Calculated properties

[optB88-vdW] CdS (cadmium(II) sulfide) (space group P4_2/mnm), (001) facet, 10.4 Å thick film: conduction band minimum below the vacuum level = 4.5 eV; vs lab value: CdS (P63mc): electron affinity = 4.5 eV (n-type)
[PBEsol] AcLaS4 (space group Cm), (010) surface, 5.2 Å film: conduction band minimum below the vacuum level = 2.7 eV